Computed values

Formula  Symmetry  Case  Method  Remark  Enthalpy of formation [eV atom⁻¹]  experiment
Mg4AsBr4Cl  P-6  -  PET-OMAD-S+D3(BJ) (machine-learned potential)  -  -1.36  -
SnPt3S2Se6  P2/m  sheet, 1 layer  PET-OMat-S (machine-learned potential)  doubtful: it includes the strain energy of another functional's geometry  -0.38  -
Ga4PN3  Cm  -  PBEsol  doubtful: it relaxed to a cell whose proportions differ from the given one's by over 8%  -0.07  -
YTaC2  R-3m  -  r2SCAN  -  -0.70  -
corundum-type Ti2O3  R-3c  -  SCAN  doubtful: it includes the strain energy of another functional's geometry  -3.23  formation enthalpy = -1520.9 kJ/mol (β, 298 K)
ordered HfSe1.25S0.75  -  atomically thin sheet  MACE-MPA-0+D3(BJ) (machine-learned potential)  -  -1.39  -
wurtzite zinc monoxide  -  -  PW91  -  -1.51  formation enthalpy = -1.8 eV/atom (298 K)
GeSi5  Imm2  -  SCAN  doubtful: it includes the strain energy of another functional's geometry  0.01  -
MgZnCd2F8  Immm  -  PET-MAD-S 1.6+D3(BJ) (machine-learned potential)  -  -2.84  -
Ta2NbTe6  Cm  -  PBE  -  -0.40  -
ordered In1.5Ga0.5C3N6  R3  -  PBE+D4  doubtful: it includes the strain energy of another functional's geometry  0.00  -
ordered PtGe0.5Si0.5  P4mm  -  PBEsol  -  -0.53  -
Hf6O  P-31c  -  LDA  doubtful: it includes the strain energy of another functional's geometry  -0.92  -
dibismuth tritelluride  R-3m  atomically thin sheet, 1-layer  PBE+D3(BJ)  -  -0.13  -
WHfSe4  Cm  atomically thin sheet, 1-layer  optB88-vdW  -  -0.72  -
Rh2O3(II)-type aluminum(III) oxide  -  -  SevenNet-l3i5+D3(BJ) (machine-learned potential)  -  -3.02  Al2O3 (α, R-3c): formation enthalpy = -1677 kJ/mol
ZrNiSi2  Pmn2_1  -  SevenNet-l3i5 (machine-learned potential)  -  -0.65  -
WMoTe4  Pm  -  PET-OMat-S (machine-learned potential)  doubtful: it includes the strain energy of another functional's geometry  -0.16  -
ordered Sc0.25In0.25Al0.5N  Pm  -  PET-OMAD-S (machine-learned potential)  -  -1.14  -
ordered W0.5Mo0.5O3  P4cc  -  PBEsol  -  -2.08  -
Pt6GeSi5  Pm  -  r2SCAN  doubtful: it includes the strain energy of another functional's geometry  -0.57  -
PdPtGe  Pm  -  PBE  doubtful: it includes the strain energy of another functional's geometry  -0.45  -
MoSeTe  R3m  -  LDA  doubtful: it includes the strain energy of another functional's geometry  -0.43  -
PtPd3Ni2Si3  Amm2  -  PBEsol  -  -0.72  -